DFT results

Compound	Case	Functional	Remark	¹⁷O QCC (C_Q) [MHz]
InGaZnO₄ in the amorphous phase	O atom (bonded to 2 In and 1 Ga; 3.27 Å from the defect) at an O vacancy holding one H (charge -1; as H on metal; the missing O was bonded to 2 Ga and 1 Zn; nearest metals Ga at 1.6 Å, Zn at 1.6 Å, Ga at 1.9 Å, Zn at 3.6 Å and Ga at 3.8 Å)	HSE06 on r2SCAN geometries	such values missed their lab check; a learned potential made the glass; metals trap two of the electrons, and in HSE06 such forms are almost never as stable as charge +1; includes a lasting rearrangement of the glass	4.66